Compound, Symmetry, Method, Result
PbSnTe2, C2/m, r2SCAN, calculated band-gap energy 0.60 eV
CsBe4As3, P4/mmm, r2SCAN, average electron effective mass 0.36 m0